Si(100)(2×1)-Cl, one Cl atop each dimer atom, etch step (*Ge)SiCl3 + *Si-Cl → *Ge-*Si + SiCl4(g), where the two that stay were already bonded before the step (SiCl4 leaving, with a neighbour's Cl; once the site has reacted with 2 Cl2; Ge in place of two of the site's Si neighbours), in-plane supercell area: 1.18 nm2
functional: rev-vdW-DF2//r2SCAN+rVV10
remark: not checked against measurements; includes the strain of a crowded layer
energy change of the surface reaction up to the adsorbed products, without desorption: -0.82 eV

reaction SiH$_{3}$Cl* → SiH$_{3}$* + Cl* on Si-terminated CoSi$_{2}$(111) precovered with 3.4 acac per nm², 1.49 nm² cell, acac: acetylacetonate
functional: rev-vdW-DF2
remark: this method missed its lab check on clean surfaces' barriers; the layer has a lower arrangement that the search missed; the surface itself rearranges; the layer rearranges into a higher form than its reference, and a lower one may exist; only an estimate, as no saddle converged
transition-state energy relative to the adsorbed reactant: 0.64 eV
apparent activation barrier, referenced to the gas-phase reactant: 0.41 eV

low-cristobalite SiO$_{2}$(101) (single-silanol coverage: 4.9 nm⁻²), band of the Si-O stretch of OH bonded to Ru and Si (one mode per cell) at the reacting site after the step O-H* + Ru(EtCp)(dmpd) → O-Ru(dmpd)* + EtCpH (dmpd = 2,4-dimethylpentadienyl), slab model with a cell area of 1.6 nm²
functional: rev-vdW-DF2
remark: the product may have lower forms
d$_{avg}$ of the bonds involved in the stretching mode: 1.667 Å

β-Si$_{3}$N$_{4}$(0001) surface terminated with 6.0 OH and 6.0 NH per nm², band of the Si-O stretch of OH bonded to Si (3 modes per cell) at the reacting site before the step O-H* + HfCl4 → O-HfCl3* + HCl, slab model with a cell area of 1.5 nm²
functional: GGA-PBEsol
remark: not checked against measurements
surface-normal component of the infrared intensity per cell: 79 km/mol

tantalum disilicide (space group No. 180), migration of the N interstitial, direction of highest diffusivity, in the (001) plane, exposed to N$_{2}$ at 1 bar, treated as a dilute solid solution with no compound precipitation
functional: r2SCAN+rVV10 + harmonic transition-state theory on rescaled r2SCAN geometries and vibrations
remark: not checked against measurements; a lower path may have been missed
log10 P (permeability in atoms/m/s, T = 100 °C): -18.2
log10 P (permeability in atoms/m/s, T = 400 °C): -2.2
log10 P (permeability in atoms/m/s, T = 800 °C): 5.3

rutile TiO2 (space group P42/mnm), vanadium (V, which isn't a vacancy) on Ti's site, charge -1, spin 1, about D2h symmetry, nucleus: V with 6 O at 2.00 to 2.01 Å, part of the defect and with the most spin
functional: HSE
net unpaired spin inside the atomic Voronoi polyhedron: 1.805 electrons
s-projected spin magnetization within the atom's PAW sphere: 0.011 electrons
local p-channel spin population (PAW-sphere projection): 0.013 electrons
integrated d spin density inside the atomic PAW sphere: 1.779 electrons

Na adatom on Mo(100)
functional: GGA-PBEsol
remark: the same calculation in r2SCAN+rVV10 missed its lab check on metal adatoms
E$_{ad}$, free-atom reference (negative for exothermic adsorption): -1.989 eV

cubic gallium arsenide, vanadium at the Ga position, charge -1, spin 3/2, about C3v symmetry, nucleus: Ga with 4 As at 2.42 to 2.46 Å, 3.93 Å from the atom with the most spin, mean of 3 alike
functional: DD-PBE0 on HSE06 geometries
net unpaired spin inside the atomic Voronoi polyhedron: 0.008 electrons

clean (111) surface of aluminum, band of the symmetric C-H stretch of CH2 bonded to C and Ru (2 modes per cell) at the reacting site after the step Ru(dmbd)(CO)3 → Ru(dmbd)(CO)2* + CO* (dmbd = 2,3-dimethylbutadiene), slab model with a cell area of 1.1 nm²
functional: r2SCAN+rVV10
remark: such values missed their lab check in r2SCAN+rVV10; the product may have lower forms
lowest harmonic frequency in the band: 3085 cm-1
position of the band's highest-lying mode in the harmonic approximation: 3107 cm-1

4H polytype of SiC (P6₃mc) with oxygen substituted for 6.25% of its carbon atoms (3.0×10²¹ dopants per cm³), periodic array of neutral dopants, site beside 4 Si (hexagonal), at the undoped r2SCAN lattice, site symmetry m
functional: r²SCAN
remark: not checked against measurements; the structure may be peculiar to so small a cell; another form is close in energy, and other methods may prefer it
stress-free strain along c: 0.235 %
lattice strain perpendicular to the c axis upon cell relaxation: 0.458 %
(Δa/a)/N$_{dopant}$: 1.27 Å³
calculated E$_{g}$(strained) − E$_{g}$(unstrained) for the dopant-induced lattice strain alone: 0.012 eV

tetragonal germanium dioxide, Fe at the Ge position, charge +1, spin 3/2, about D2h symmetry, nucleus: Ge with 6 O at 1.86 to 1.90 Å, 2.89 Å from the atom with the most spin, mean of 2 alike
functional: HSE
germanium-73 quadrupole coupling constant (QCC): 14.1 MHz
quadrupole asymmetry parameter: 0.17
net unpaired spin inside the atomic Voronoi polyhedron: 0.007 electrons
s-projected spin magnetization within the atom's PAW sphere: 0.004 electrons
local p-channel spin population (PAW-sphere projection): 0.005 electrons

bare Cu(110), band of the Mo-Cl stretch of Cl bonded to Cu and Mo (one mode per cell) at the reacting site after the step MoO2Cl2 → MoO2Cl* + Cl*, 1.1 nm² cell
functional: GGA-PBEsol
remark: not checked against measurements; the product may have lower forms
surface-normal component of the infrared intensity per cell: 5.9 km/mol

ZrSiO4 (space group I41/amd), P on Si's site, net spin 1 μB at charge 0 and 0 μB at charge -1, in a metastable form at charge 0
functional: DD-r2SCAN
remark: one charge is never the lowest (negative U); it has rearranged away from the named sites; a lower electronic state was found; such values missed their lab check
relaxation energy in charge state 0, from the equilibrium geometry of charge state -1: 2.99 eV
relaxation energy in charge state -1, from the equilibrium geometry of charge state 0: 2.29 eV

fluorinated alpha-Al$_{2}$O$_{3}$(0001), 15.3 F/nm², ligand transfer F* + SiFCl3 → Cl* + SiF2Cl2, which hands Cl to a top Al atom (originally bonded to 3 O and 3 F), in-plane supercell area: 1.37 nm2
functional: RPBE//r2SCAN+rVV10
remark: not checked against measurements; a surface atom is also pulled from its site
reaction energy from the separated reactants to the adsorbed products, before desorption: 2.27 eV

reactant-complex minimum on the gas-phase potential energy surface for the oxidative addition Ru(CO)$_{3}$ + H$_{2}$S → RuH(SH)(CO)$_{3}$, spin singlet
functional: PW6B95-D3(BJ)//ωB97X-D3(BJ)
remark: not checked against measurements
enthalpy at 298 K with respect to the infinitely separated reactants: -111.2 kJ mol⁻¹

WSi2 (space group I4/mmm), Be migration by the interstitial mechanism
functional: optB86b-vdW on r2SCAN geometries
remark: not checked against measurements; may not be converged with the cell's size
formation energy of the highest transition state for Be migration, referenced to bulk Be: 5.05 eV

β-ZrF$_{4}$(100) surface, reaction Zr* + 4 F* + 2 PEt3(g) → Zr vacancy + ZrF4(PEt3)2(g) at a top Zr atom (originally bonded to 6 F), in-plane supercell area: 1.54 nm2
functional: HSE06-D3(BJ)//r2SCAN+rVV10
remark: not checked against measurements
overall reaction energy per atom removed: 1.26 eV

magnesium oxide (space group No. 225), complex formed by Ga at the Mg position and N at the O position, charge -1, spin 1/2, about C4v symmetry, nucleus: O with 5 Mg at 1.97 to 2.08 Å, 2.49 Å from the atom with the most spin
functional: HSE
remark: this charge is never the stable one
local p-channel spin population (PAW-sphere projection): 0.067 electrons

CH$_{2}$-bridged OSG (SiCOH) with CH$_{2}$ at 25% of the bridging sites (modeled as Si$_{32}$C$_{16}$O$_{48}$H$_{32}$), reaction Si-O + CH3OH → Si-OCH3 + H-O of one molecule with one Si-O bond, single site chosen for a low-energy transition state: bond length 1.64 Å, Si under attack with 3 O and 1 C neighbors, departing O with 2 Si neighbors and a bond angle of 131°
functional: PBE0-D3(BJ) on r2SCAN+rVV10 geometries
remark: barely checked against measurements; the glass is a bond-switching model; probably about 0.2 eV too low, to judge by coupled cluster on molecules; the highest of 2 saddles
energy of the activated complex relative to the free gas and the bare glass: 0.88 eV
barrier to reaction from the molecule's energetically most favourable state beside the bond: 1.48 eV

H interstitial near the amorphous Y$_{2}$O$_{3}$/amorphous SiO$_{2}$ interface, 1.3 Å deep in the amorphous SiO$_{2}$ measured from interface #1, number of bonds: 1 to O for charge +1 e, 1 to Si for charge -1 e
functional: HSE
remark: one site in one model; shallow levels aren't counted; includes a wider rearrangement of the stack
energetically favored charge state with the Fermi level at the top of the valence band of amorphous Y$_{2}$O$_{3}$: 1 e
q at E$_{F}$ = E$_{CBM}$ of amorphous Y$_{2}$O$_{3}$: -1 e

non-crystalline In-Ga oxide of metal composition In:Ga = 1:5, H atom (neighbours In at 1.72 Å (which has 5 O); nearest O at 2.34 and 2.51 Å) at interstitial H (charge -1; as H on metal; nearest metals In at 1.7 Å, Ga at 2.3 Å, Ga at 2.7 Å, Ga at 2.9 Å and Ga at 3.0 Å)
functional: LAK on r2SCAN geometries
remark: such values missed their lab check, which had only other elements; a learned potential made the glass; usually not the lowest form at this charge; includes a lasting rearrangement of the glass
electric quadrupole coupling constant C_Q of the ²H nucleus: 0.072 MHz
η (EFG): 0.08

reaction Cu(dmap)2* → Cu(CH3N(CH3)CH2CH(CH2)O)(dmap)* + H* on Al-terminated θ-CuAl2(001), dmap: 1-dimethylamino-2-propoxide
functional: harmonic transition-state theory on r2SCAN+rVV10//rev-vdW-DF2
remark: the same calculation in rev-vdW-DF2 missed its lab check on barriers; a bond is so stretched that an adsorbate may be little more than its pieces
base-10 logarithm of the forward reaction rate constant in s⁻¹ at 200 °C: -5.6
base-10 logarithm of the forward reaction rate constant in s⁻¹ at 300 °C: -2.3
base-10 logarithm of the forward reaction rate constant in s⁻¹ at 400 °C: 0.0

bare (010) face of beta-Ga$_{2}$O$_{3}$, surface O atom (bonded to Ga, and to Cl of the adsorbate; 0.3 Å above the adsorbate-free surface's top heavy atom) beside reacted Cl2 (split into Cl (on O) and Cl (on Ga)), adsorbed at an areal density of 0.73/nm²
functional: r2SCAN+rVV10
remark: the surface is metastable, as it has a lower form; other products may be lower
O–Ga bond length: 1.93 Å
O(surface)-Cl(adsorbate) bond distance: 1.69 Å

dimerized Ge(100)-(2×1) with one OH at the same end of every dimer in the row and one H at the opposite end, etch step (*Ge)2(*GeH)Ge(OH) + HF(g) → (*Ge)(*GeH)GeF(OH) + *GeH (HF breaking the Ge-Ge back bond), reacting Ge with initial Ge–O 1.80 Å and Ge–Ge 2.44, 2.45, 2.52 Å, 2.44 Å bond cleaved, 1.28 nm² supercell
functional: HSE06-D3(BJ)//r2SCAN+rVV10 with a ωB97M-V cluster correction
remark: not checked against measurements
adsorption energy E$_{ads}$ before reaction (negative = exothermic): -0.74 eV
ΔE (separated reactants → product): -0.04 eV